DFT-HSE06 gives Mg3Cd2S2Te3 [R3m, rhombohedral] a lowest optical phonon at the zone centre (negative if imaginary) of 24.73 cm⁻¹. DFT-r2SCAN predicts that Zn3SSeTe [Cm, monoclinic] (applied [001]–[010] shear of +3.38%) has a lowest optical phonon at the zone centre (negative if imaginary) of 63.23 cm⁻¹, a mean electronic relative permittivity of 6.647 and a long-wavelength refractive index (mean over directions) of 2.578. DFT-PBEsol gives Mg2SrN2 [P-3m1, trigonal] (biaxially strained by -1% in the (0001) plane) a lowest optical phonon at the zone centre (negative if imaginary) of 136.8 cm⁻¹, a mean lattice thermal conductivity at 300 K of 10.64 W/(m K), a lattice thermal conductivity across the c axis at 300 K of 12.20 W/(m K), a lattice thermal conductivity along the c axis at 300 K of 7.522 W/(m K) and a mean lattice thermal conductivity at 300 K with a single isotope of each element of 10.81 W/(m K). PET-MAD-S 1.6 (machine-learned potential) predicts that γ-AlTi (-2% strain applied along the [001] axis) has a lowest optical phonon at the zone centre (negative if imaginary) of 293.9 cm⁻¹. DFT-r2SCAN gives AuNb2C [R-3m, rhombohedral] (biaxially strained by +1.5% in the (10-10) plane) a lowest optical phonon at the zone centre (negative if imaginary) of 70.42 cm⁻¹. DFT-r2SCAN gives CdSiN2 [I-42d, tetragonal] a lowest optical phonon at the zone centre (negative if imaginary) of 126.5 cm⁻¹. rVV10 predicts that Nb3SnS7Se [P3m1] has a lowest optical phonon at the zone centre (negative if imaginary) of -41.77 cm⁻¹. GFN1-xTB (tight binding) predicts that GeSi9C2 [Pmm2, orthorhombic] has a lowest optical phonon at the zone centre (negative if imaginary) of 80.70 cm⁻¹. DFT-PBEsol predicts that CsAgCl2 [R-3m] has a lowest optical phonon at the zone centre (negative if imaginary) of 52.70 cm⁻¹. DFT-HSE06 gives ThCr2Si2-type SrCo2Si2 [I4/mmm] a lowest optical phonon at the zone centre (negative if imaginary) of 154.6 cm⁻¹. DFT-PBEsol gives CrPt [P4/mmm] (remark: not the ground state) a lowest optical phonon at the zone centre (negative if imaginary) of 174.5 cm⁻¹. DFT-r2SCAN predicts that Na4Rb2KCsTe4 [I4mm, tetragonal] has a lowest optical phonon at the zone centre (negative if imaginary) of 44.86 cm⁻¹, a mean electronic relative permittivity of 3.878, a long-wavelength refractive index (mean over directions) of 1.969 and a birefringence (extraordinary less ordinary index) of -0.017. MACE-MPA-0 (machine-learned potential) gives CaSrO2 [I4_1/amd, tetragonal] a lowest optical phonon at the zone centre (negative if imaginary) of 138.1 cm⁻¹. DFT-PBEsol predicts that ZrAu2Cs2S3Se [P1, triclinic] has a lowest optical phonon at the zone centre (negative if imaginary) of 25.41 cm⁻¹, a mean electronic relative permittivity of 6.233 and a long-wavelength refractive index (mean over directions) of 2.497. DFT-PBEsol gives GaInCu2Se4 [I-4, tetragonal] (-1% strain applied along the [110] axis) a lowest optical phonon at the zone centre (negative if imaginary) of 58.70 cm⁻¹. SevenNet-l3i5 (machine-learned potential) predicts that MgSc2O [R3m] has a lowest optical phonon at the zone centre (negative if imaginary) of 115.4 cm⁻¹.